[r2SCAN meta-GGA] Pb-doped In2O3 (Ia-3, 9.5×10²⁰ cm⁻³, 3.12% of In sites substituted), dopants: neutral and periodic, site neighbors: 6 O, lattice: undoped r2SCAN, site symmetry: 2, SOC: off (remark: not checked against measurements; another form is close in energy, and other methods may prefer it; its carriers are neither clearly free nor bound): theoretical ΔEg on doping (host-like band edges) = -0.245 eV
[LAK on r²SCAN geometries] ZnTe (F-43m) with Al on 1.56% of the Zn sites (2.8×10²⁰ cm⁻³), periodic array of neutral dopants, at the undoped r2SCAN+rVV10 lattice, no spin-orbit coupling (remark: the same calculation in HSE06 missed its lab check): theoretical ΔEg on doping (host-like band edges) = -0.028 eV
[TASK on r²SCAN geometries] GaAs (F-43m) with Al on 3.12% of the Ga sites (6.9×10²⁰ cm⁻³), periodic array of neutral dopants, at the undoped r2SCAN lattice, no spin-orbit coupling (remark: the same calculation in HSE06 missed its lab check): theoretical ΔEg on doping (host-like band edges) = 0.047 eV
[r2SCAN meta-GGA] F-43m phase of BAs with Cd-for-B substitution at 3.12% of the B positions (doping level 1.1×10²¹ cm⁻³), periodically repeated neutral dopants, lattice constants fixed at the undoped r2SCAN values, no SOC (remark: the same calculation in HSE06 missed its lab check): theoretical ΔEg on doping (host-like band edges) = -0.298 eV
[r2SCAN meta-GGA] Tl-doped Si3Ge (P-4m2, 3.12% of Ge sites substituted, 3.8×10²⁰ cm⁻³), neutral dopants arranged periodically in an ordered alloy, fixed undoped r2SCAN cell, without spin-orbit interaction (remark: the same calculation in HSE06 missed its lab check): theoretical ΔEg on doping (host-like band edges) = -0.143 eV
[r2SCAN meta-GGA] ZnTe (F-43m) with Sb on 6.25% of the Te sites (1.1×10²¹ cm⁻³), periodic array of neutral dopants, at the undoped r2SCAN+rVV10 lattice, no spin-orbit coupling (remark: the same calculation in HSE06 missed its lab check): theoretical ΔEg on doping (host-like band edges) = -0.112 eV
[LAK on r²SCAN geometries] Si-doped GaAlAs2 (P-4m2, 6.25% of Ga sites substituted, 6.8×10²⁰ cm⁻³), neutral dopants arranged periodically in an ordered alloy, fixed undoped r2SCAN cell, without spin-orbit interaction (remark: the same calculation in HSE06 missed its lab check): theoretical ΔEg on doping (host-like band edges) = -0.067 eV
[r2SCAN meta-GGA] Zn2SnO4 (P4122) with 25% of the Sn sites occupied by Ta (3.1×10²¹ cm⁻³), periodically repeated neutral dopants, lattice constants fixed at the undoped r2SCAN values, no SOC (remark: the same calculation in HSE06 missed its lab check): theoretical ΔEg on doping (host-like band edges) = 0.283 eV
[TASK on r²SCAN geometries] SiGe (F-43m) with O on 1.56% of the Ge sites (3.7×10²⁰ cm⁻³), ordered alloy, periodic array of neutral dopants, at the undoped r2SCAN lattice, site symmetry mm2, no spin-orbit coupling (remark: not checked against measurements; other states lie between the host-like edges): theoretical ΔEg on doping (host-like band edges) = 0.017 eV
[HSE06 on r²SCAN geometries] MgZnO2 (Pmc21) with Cl on 6.25% of the O sites (2.6×10²¹ cm⁻³), ordered alloy, periodic array of neutral dopants, site beside 2 Mg and 2 Zn, at the undoped r2SCAN lattice, site symmetry m, no spin-orbit coupling (remark: this method missed its lab check; another form is close in energy, and other methods may prefer it): theoretical ΔEg on doping (host-like band edges) = -0.086 eV
[HSE06 on r²SCAN geometries] rutile GeO2 (P42/mnm) with Sn on 6.25% of the Ge sites (2.2×10²¹ cm⁻³), periodic array of neutral dopants, at the undoped r2SCAN lattice, no spin-orbit coupling (remark: this method missed its lab check): theoretical ΔEg on doping (host-like band edges) = 0.142 eV
[r2SCAN meta-GGA] hexagonal wurtzite CdS (P6₃mc) containing 2.8×10²⁰ Cl per cm³ on S sites, 1.39% of them, non-SOC calculation, ordered array of charge-neutral dopants, undoped r2SCAN+rVV10 cell parameters (remark: the same calculation in HSE06 missed its lab check): theoretical ΔEg on doping (host-like band edges) = -0.015 eV